Simulation summary

Within DFT (r2SCAN), VRhAl$_2$ (P4/mmm) is found to have a field gradient Vzz (Al) of -0.44 ×10²¹ V/m², a field gradient's asymmetry (Al) of 0.00, a quadrupole coupling size (Al) of 1.57 MHz and a highest NQR line (Al) of 0.471 MHz.
AgNiCrF₆ (P3̄1c) was studied in r2SCAN+U, where its field gradient Vzz (Cr) equals 0.71 ×10²¹ V/m², its field gradient's asymmetry (Cr) equals 0.00, its quadrupole coupling size (Cr) equals 2.56 MHz, its highest NQR line (Cr) equals 1.28 MHz, its field gradient Vzz (F) equals -8.08 ×10²¹ V/m² and its field gradient's asymmetry (F) equals 0.55.
Within r2SCAN+U+rVV10, CrBr$_2$·2H$_2$O (C2/m) is found to have a field gradient Vzz (Br) of -8.52 ×10²¹ V/m², a field gradient's asymmetry (Br) of 0.05, a quadrupole coupling size (Br) of 63.6 MHz and a highest NQR line (Br) of 31.8 MHz.
Fr$_2$RbBiF$_6$ (P2$_1$/c) was studied in DFT (r2SCAN), where its field gradient Vzz (Fr) equals -7.87 ×10²¹ V/m², its field gradient's asymmetry (Fr) equals 0.12, its field gradient Vzz (Rb) equals 0.94 ×10²¹ V/m², its field gradient's asymmetry (Rb) equals 0.73, its quadrupole coupling size (Rb) equals 3.03 MHz and its highest NQR line (Rb) equals 1.65 MHz.